According to transition-state theory on r2SCAN+rVV10 with PBEsol's prefactor, a single Rh adatom at an Cu-substituted A-type step of Rh(111), with every second edge atom replaced by Cu (remark: this method missed its lab check on barriers; the program warned about an electronic state; the slab's magnetism may be an artefact; the added element's arrangement is assumed; the prefactor is assumed, and may be tenfold off) has a rate per path of descending the step by exchange (25 °C) of 1.3e+08 s⁻¹, a rate per path of descending the step by exchange (100 °C) of 9.2e+08 s⁻¹, a rate per path of descending the step by exchange (250 °C) of 8.9e+09 s⁻¹ and a rate per path of descending the step by exchange (400 °C) of 3.1e+10 s⁻¹.
According to transition-state theory on r2SCAN+rVV10, isolated Au(ads) at step B (triangular microfacet) of Cu(111) (remark: this method missed its lab check on barriers; the prefactor is assumed, and may be tenfold off) has a rate per path of descending the step by exchange (25 °C) of 5.5e+08 s⁻¹, a rate per path of descending the step by exchange (100 °C) of 2.6e+09 s⁻¹, a rate per path of descending the step by exchange (250 °C) of 1.5e+10 s⁻¹ and a rate per path of descending the step by exchange (400 °C) of 3.9e+10 s⁻¹.
At the transition-state theory on r2SCAN+rVV10 level, a single Ru adatom at an A step (with a square microfacet) of Ir(111) (remark: this method missed its lab check on barriers; functionals disagree on its spin; the prefactor is assumed, and may be tenfold off) shows a rate per path of descending the step by exchange (25 °C) of 780 s⁻¹, a rate per path of descending the step by exchange (100 °C) of 63000 s⁻¹, a rate per path of descending the step by exchange (250 °C) of 9.4e+06 s⁻¹ and a rate per path of descending the step by exchange (400 °C) of 1.5e+08 s⁻¹.